Computed values

| Crystal | Space group | System | Functional | Remark | Result |
|---|---|---|---|---|---|
| AlRe4W | F-43m | - | DFT (PBEsol) | - | formation energy from the elements 0.32 eV per atom |
| Al5As2BNP3 | Pm | under biaxial strain of -1% in the (100) plane | CAM-B3LYP | doubtful | calculated Eg^dir 3.502 eV |
| InPd2Sn | P4/mmm | - | DFT (r2SCAN) | - | min. optical phonon freq. at Γ (imag. as negative) 29.88 cm-1 |
| Nb2S5Se3V2 | Pm | magnetic ordering: ferromagnetic | r2SCAN+D3(BJ) | - | density of states within about 0.4 eV of the Fermi energy 0.447 states/eV per atom; spin polarization near the Fermi level 34.97 %; largest on-site spin moment 1.431 Bohr magnetons |
| TaSi7C8 | P3m1 | - | DFT (PBEsol) | - | cell volume per atom 10.8 Å3/atom |
| CSi7 | Pm | under biaxial strain of +3% in the (100) plane | DFT (LDA) | - | density of states within about 0.2 eV of the Fermi energy 0.079 states/eV per atom |
| B2BiCaO7Sb | R3 | - | MACE-MPA-0 (machine-learned potential) | - | B0 91 GPa |
| Sc2InSbO6 | R3 | - | SevenNet-0 (machine-learned potential) | - | cell volume per atom 13.1 Å3/atom |
| Hf2SSe7Zr2 | P3m1 | under biaxial strain of +3% in the (0001) plane | PBEsol0 | - | calculated E_gap 1.77 eV |
| BaO6Ta4 | P4/mmm | - | DFT (PBEsol) | - | cell volume per atom 12.9 Å3/atom |
| RbRhS2 | R-3m | - | DFT (PBEsol) | - | calculated E_gap 0.93 eV |
| CN2Ti3Zr3 | P31m | - | PET-OMat-S (machine-learned potential) | - | formation energy from the elements -1.03 eV per atom |
| AlCo5Cu | I4mm | under biaxial strain of +1.6% in the (001) plane | EV93 | - | magnetization M 1.01 μB per atom |
| AlNi12P3 | P4/mmm | under an applied pressure of 6 GPa | r2SCAN+rVV10 | - | cell volume per atom 10.1 Å3/atom |
| SSe2Sn2Zn | Cmc21 | keeping the Cd2ZnSSe2 lattice | DFT (PBEsol) | - | density of states within about 0.4 eV of the Fermi energy 0.183 states/eV per atom |
| Bi2Sc2SeTe | P4mm | under biaxial strain of +1% in the (100) plane | DFT (PBEsol) | - | density of states within about 0.2 eV of the Fermi energy 0.165 states/eV per atom; strain energy 0.938 meV atom⁻¹; mean in-plane normal stress in the tension-positive convention 0.730 GPa |
| Ru6Si5Zr | Cmmm | - | HSE03 | - | density of states within about 0.4 eV of the Fermi energy 0.147 states/eV per atom |
| Ca8CuNi3 | Pm | - | SCAN+rVV10 | - | density of states within about 0.4 eV of the Fermi energy 0.757 states/eV per atom |
| FeGa4Sc2Sn2 | I4/mmm | under biaxial strain of +1.5% in the (001) plane | DFT (r2SCAN) | - | cell volume per atom 19.3 Å3/atom |
| CuNiSiSr | P63mc | - | DFT (PBEsol) | - | cell volume per atom 18.6 Å3/atom |
| Hf2O8TiZr | P-42m | (001) biaxial strain, ε∥ = +1%, ε⊥ = 0 | DFT (PBEsol) | - | min. optical phonon freq. at Γ (imag. as negative) 95.80 cm-1; relative permittivity εr (electronic contribution, averaged over directions) 5.644; orientationally averaged refractive index in the long-wavelength limit 2.376; signed birefringence (nε − nω) 0.002 |
| Cs2F6FeRb | I4/m | - | DFT (PBEsol) | - | magnetization M 0.50 μB per atom |
| Mo4SeTe7 | P3m1 | under biaxial strain of -2.4% in the (0001) plane | rev-vdW-DF2 | - | cell volume per atom 24.1 Å3/atom |
| C4H5PO4S | P-1 | - | r2SCAN+rVV10 | without LO-TO splitting | ω_max(Γ) 3167 cm-1 |